Simulation summary

Pb2TiSnO6 (space group P4/mmm), P4/mmm order with 33% unlike pairs by PBEsol -> volume 12.8 Å³/atom
monoclinic BaMgF2Br2 (space group Cm) by r²SCAN -> formation energy -3.10 eV/atom
L12 NbCo3 by PBEsol -> density of states within about 0.2 eV of the Fermi level 0.989 states/eV per atom, mean Fermi velocity 2.668 10⁵ m/s, shear modulus (Hill average) 143.0 GPa, Young's modulus (Hill average) 362.9 GPa, elastic constant C11 399.7 GPa, elastic constant C12 193.2 GPa
cubic SnS2 (space group Fd-3m) by PBE+D3 -> volume 24.0 Å³/atom